formula; space group; case; theory; remark; result
K₂HgSe; Fm-3m, no. 225; -; SevenNet-0 (machine-learned potential); -; lowest Γ-point phonon frequency excluding acoustic modes (imaginary reported as negative) 35.34 cm-1
CaAl₂O₄; P2₁/m, no. 11; +1.6% biaxial strain parallel to (001), zero out-of-plane strain; HSE06; -; lowest Γ-point phonon frequency excluding acoustic modes (imaginary reported as negative) 137.6 cm-1
CrBr2Cl; P1; -; r2SCAN+rVV10; -; lowest Γ-point phonon frequency excluding acoustic modes (imaginary reported as negative) 76.45 cm-1
Mg₃BN₃; P4/mmm, no. 123; -; PBEsol; -; "lowest Γ-point phonon frequency excluding acoustic modes (imaginary reported as negative) 144.8 cm-1; average lattice thermal conductivity at room temperature 15.45 W/(m·K); lattice thermal conductivity perpendicular to the c axis at room temperature 18.10 W/(m·K); phonon thermal conductivity along the c-axis at room temperature 10.15 W/(m·K); Tr(κ_L)/3 at room temperature with zero isotopic mass variance 15.91 W/(m·K)"
Hf₂Zr₃In; P4/mmm, no. 123; -; PET-OMat-S (machine-learned potential); -; lowest Γ-point phonon frequency excluding acoustic modes (imaginary reported as negative) 49.14 cm-1
Zn₃Ir; I4/mmm, no. 139; in the Zn₃Al lattice; r²SCAN; -; "lowest Γ-point phonon frequency excluding acoustic modes (imaginary reported as negative) 80.29 cm-1; 300 K lattice-scattering resistivity in the basal plane 26.95 uOhm cm; c-axis electron-phonon resistivity at room temperature 20.21 uOhm cm; electron-phonon interaction constant lambda 0.738; mean free path of electrons at room temperature 4.862 nm"
WSnO₄; P2₁3, no. 198; -; r²SCAN; -; lowest Γ-point phonon frequency excluding acoustic modes (imaginary reported as negative) 48.16 cm-1
AgCuAl₂Te₄; I-4, no. 82; biaxially strained by +2% in the (100) plane; PBEsol; -; lowest Γ-point phonon frequency excluding acoustic modes (imaginary reported as negative) 44.91 cm-1
Ca₂InNi₂; Immm, no. 71; -; PET-OMat-S (machine-learned potential); -; lowest Γ-point phonon frequency excluding acoustic modes (imaginary reported as negative) 104.0 cm-1
MoMn₄; I4/m, no. 87; -; r²SCAN; doubtful; lowest Γ-point phonon frequency excluding acoustic modes (imaginary reported as negative) 80.79 cm-1
Sr₃PbSe₄; P4/mmm, no. 123; biaxially strained by +0.5% in the (001) plane; PBEsol; -; lowest Γ-point phonon frequency excluding acoustic modes (imaginary reported as negative) 33.22 cm-1
RhTeS₂; C2/m, no. 12; +2.4% biaxial strain parallel to (001), zero out-of-plane strain; PBEsol; -; lowest Γ-point phonon frequency excluding acoustic modes (imaginary reported as negative) 53.40 cm-1
LaInO3; P63/mmc; -1.2% biaxial strain in the (0001) plane; PBEsol; -; lowest Γ-point phonon frequency excluding acoustic modes (imaginary reported as negative) 67.73 cm-1
Au₂N₂C₂SO; Pm, no. 6; biaxially strained by +2% in the (001) plane; r2SCAN+D3(BJ); -; lowest Γ-point phonon frequency excluding acoustic modes (imaginary reported as negative) 41.04 cm-1
ZnInGaSe₃Te; P1, no. 1; -; SevenNet-l3i5 (machine-learned potential); -; lowest Γ-point phonon frequency excluding acoustic modes (imaginary reported as negative) 62.34 cm-1
Na3As-type Li₃P; -; -; PBEsol; -; "lowest Γ-point phonon frequency excluding acoustic modes (imaginary reported as negative) 127.4 cm-1; average lattice thermal conductivity at room temperature 3.186 W/(m·K); lattice thermal conductivity perpendicular to the c axis at room temperature 3.241 W/(m·K); phonon thermal conductivity along the c-axis at room temperature 3.076 W/(m·K); Tr(κ_L)/3 at room temperature with zero isotopic mass variance 3.206 W/(m·K)"
CuCNO; P6₃mc, no. 186; -; r²SCAN; doubtful: two programs disagree under PBEsol; lowest Γ-point phonon frequency excluding acoustic modes (imaginary reported as negative) -95.17 cm-1
ordered Hf₀.₅Zr₀.₅O₂; Pmn2₁, no. 31; +1.5% uniaxial deformation along [100]; r²SCAN; -; "lowest Γ-point phonon frequency excluding acoustic modes (imaginary reported as negative) 84.71 cm-1; mean electronic dielectric constant ε_∞ 5.530; directionally averaged long-wavelength refractive index 2.352"
LaSbO₄; I4₁/a, no. 88; -; r2SCAN+D3(BJ); -; "lowest Γ-point phonon frequency excluding acoustic modes (imaginary reported as negative) 84.30 cm-1; mean electronic dielectric constant ε_∞ 4.042; directionally averaged long-wavelength refractive index 2.010; birefringence Δn (n_e − n_o) -0.020"
ZrSi₂C₃; Imm2, no. 44; -; PBEsol; -; lowest Γ-point phonon frequency excluding acoustic modes (imaginary reported as negative) 167.2 cm-1
Ta5V; Cmmm; -; SevenNet-l3i5 (machine-learned potential); -; lowest Γ-point phonon frequency excluding acoustic modes (imaginary reported as negative) 67.89 cm-1
Cd5S3Te2; Imm2; -; PET-OMat-S (machine-learned potential); -; "lowest Γ-point phonon frequency excluding acoustic modes (imaginary reported as negative) 30.67 cm-1; average lattice thermal conductivity at room temperature 3.993 W/(m·K); Tr(κ_L)/3 at room temperature with zero isotopic mass variance 4.055 W/(m·K)"
Ga₄AlBN₆; R3, no. 146; at p = 8 GPa; HSE06; -; lowest Γ-point phonon frequency excluding acoustic modes (imaginary reported as negative) 167.8 cm-1
GeBiTe₂Se; C2, no. 5; biaxially strained by -0.5% in the (001) plane; rVV10; -; lowest Γ-point phonon frequency excluding acoustic modes (imaginary reported as negative) 18.49 cm-1
In₂GeTe; I-42d, no. 122; +1.6% biaxial strain parallel to (001), zero out-of-plane strain; r²SCAN; -; lowest Γ-point phonon frequency excluding acoustic modes (imaginary reported as negative) 43.83 cm-1
TaNbAsP; Pc, no. 7; +1.5% biaxial strain parallel to (010), zero out-of-plane strain; SOGGA; -; lowest Γ-point phonon frequency excluding acoustic modes (imaginary reported as negative) 114.4 cm-1
AuSnSb; P3m1, no. 156; at p = 6 GPa; PET-MAD-S 1.6 (machine-learned potential); -; lowest Γ-point phonon frequency excluding acoustic modes (imaginary reported as negative) 94.43 cm-1
Ca₂O₂Cl₃; C2/m, no. 12; -3% uniaxial deformation along [100]; r²SCAN; -; lowest Γ-point phonon frequency excluding acoustic modes (imaginary reported as negative) 100.5 cm-1
Mg₂Cd₃Se₃Te₂; R3m, no. 160; -; HSE06; -; lowest Γ-point phonon frequency excluding acoustic modes (imaginary reported as negative) 24.23 cm-1
MgZn₂O₃; I-4m2, no. 119; at p = 5 GPa; PBEsol; -; lowest Γ-point phonon frequency excluding acoustic modes (imaginary reported as negative) 113.4 cm-1
YScAg₂; Fm-3m, no. 225; -; HSE06; -; lowest Γ-point phonon frequency excluding acoustic modes (imaginary reported as negative) 61.71 cm-1
Al₄NP₃; Amm2, no. 38; -; GFN1-xTB (tight binding); -; lowest Γ-point phonon frequency excluding acoustic modes (imaginary reported as negative) 86.94 cm-1